Calculated properties

monoclinic HfO2 (space group P21/c), W on Hf's site next to Y on Hf's site, charge 0, spin 1/2, about C1 symmetry, nucleus: O with 1 W at 1.93 Å and 2 Hf at 2.16 to 2.17 Å, 1.93 Å from the atom with the most spin by r2SCAN on HSE06 geometries -> local spin population from Voronoi analysis 0.029 electrons
hexagonal La<sub>2</sub>O<sub>3</sub> (space group P-3m1), F–vacancy defect pair (F<sub>O</sub>–V<sub>La</sub>), charge -3, spin 1/2, on the O site with 4 La at a mean 2.39 Å, about Cs symmetry, nucleus: La with 7 O at 2.33 to 2.70 Å, 3.87 Å from the atom with the most spin, mean of 2 alike by HSE06 -> local spin population from Voronoi analysis 0.005 electrons, d contribution to the site's PAW-sphere spin magnetisation 0.003 electrons, f-orbital spin population in the atom's PAW sphere 0.002 electrons
monoclinic ZrO<sub>2</sub>, Ca–vacancy defect pair (Ca<sub>Zr</sub>–V<sub>O</sub>), charge -1, spin 1/2, on the O site with 3 Zr at a mean 2.09 Å, about C1 symmetry, nucleus: Zr with 7 O at 2.06 to 2.27 Å, 3.4 Å from the atom with the most spin by HSE06 -> local spin population from Voronoi analysis 0.007 electrons, l = 0 projected spin population in the atom's PAW sphere 0.002 electrons, d contribution to the site's PAW-sphere spin magnetisation 0.005 electrons
cubic Y<sub>2</sub>O<sub>3</sub> (space group Ia-3), Hf–Hf defect pair (Hf<sub>Y</sub>–Hf<sub>Y</sub>), charge -1, spin 1/2, on the Y site with 6 O at a mean 2.28 Å and the Y site with 6 O at a mean 2.28 Å, about C1 symmetry, nucleus: Hf with 5 O at 2.07 to 2.26 Å, part of the defect, 3.88 Å from the atom with the most spin by HSE06 -> local spin population from Voronoi analysis 0.003 electrons, d contribution to the site's PAW-sphere spin magnetisation 0.002 electrons
c-Si, Au–Fe defect pair (Au<sub>Si</sub>–Fe<sub>i</sub>), charge 0, spin 3/2, about Cs symmetry, nucleus: Fe with 9 Si at 2.40 to 2.91 Å and 1 Au at 2.56 Å, part of the defect and with the most spin by r2SCAN on HSE06 geometries -> local spin population from Voronoi analysis 2.584 electrons
HfZrO4 (space group Pc), La on Zr's site next to Ta on Hf's site, polar orthorhombic phase, Hf and Zr in alternate (001) planes, charge -1, spin 1/2, about C1 symmetry, nucleus: O with 1 Hf at 2.07 Å, 2 Zr at 2.19 to 2.20 Å and 1 Ta at 2.30 Å, 2.3 Å from the atom with the most spin by r2SCAN on HSE06 geometries -> local spin population from Voronoi analysis 0.033 electrons
3C-SiC, Au-for-Si substitution (Au<sub>Si</sub>), 3C polytype, charge 0, spin 3/2, about Td symmetry, nucleus: Si with 4 C at 1.89 Å, 5.34 Å from the atom with the most spin, mean of 12 alike by PBEsol on HSE06 geometries -> local spin population from Voronoi analysis 0.001 electrons
diamond-cubic Ge (space group Fd-3m), Pt on Ge's site, at the measured lattice, charge +1, spin 1/2, about C3v symmetry, nucleus: Pt with 4 Ge at 2.41 Å, part of the defect and with the most spin by HSE06 (remark: sensitive to the k-mesh) -> local spin population from Voronoi analysis 0.237 electrons, l = 0 projected spin population in the atom's PAW sphere -0.001 electrons, local p-channel spin population (PAW-sphere projection) 0.023 electrons, d contribution to the site's PAW-sphere spin magnetisation 0.089 electrons
zinc blende GaP (space group F-43m), Zn–vacancy defect pair (Zn<sub>Ga</sub>–V<sub>P</sub>), charge +1, spin 1/2, about C3v symmetry, nucleus: P with 4 Ga at 2.32 to 2.39 Å, 2.32 Å from the atom with the most spin, mean of 6 alike by DD-PBE0 on HSE06 geometries (remark: this charge is never the stable one) -> local spin population from Voronoi analysis 0.014 electrons
wurtzite GaN (space group P6<sub>3</sub>mc), Fe–In defect pair (Fe<sub>Ga</sub>–In<sub>Ga</sub>), charge +1, spin 2, about Cs symmetry, nucleus: Fe with 4 N at 1.89 to 1.94 Å, part of the defect and with the most spin by HSE06 -> local spin population from Voronoi analysis 3.793 electrons, l = 0 projected spin population in the atom's PAW sphere 0.020 electrons, local p-channel spin population (PAW-sphere projection) 0.079 electrons, d contribution to the site's PAW-sphere spin magnetisation 3.613 electrons
zinc blende InP, interstitial H atom (H<sub>i</sub>), charge 0, spin 1/2, about C3v symmetry, nucleus: In with 3 P at 2.58 Å, with the most spin by DD-PBE0 on HSE06 geometries (remark: this charge is never the stable one) -> local spin population from Voronoi analysis 0.340 electrons
monoclinic InGaZnO<sub>4</sub> (space group P2/m), Hf–vacancy defect pair (Hf<sub>In</sub>–V<sub>In</sub>), Ga and Zn ordered in rows, charge -1, spin 1/2, on the In site with 6 O at a mean 2.19 Å and the In site with 6 O at a mean 2.19 Å, about C1 symmetry, nucleus: In with 6 O at 2.11 to 2.26 Å, 3.99 Å from the atom with the most spin by PBEsol on HSE06 geometries -> local spin population from Voronoi analysis 0.000 electrons